First-principles data

[r²SCAN] corundum-type V2O3 (remark: doubtful): density of states within about 0.2 eV of the Fermi energy = 0.576 states/eV per atom, spin polarisation of the electronic states near the Fermi level = 98.91 %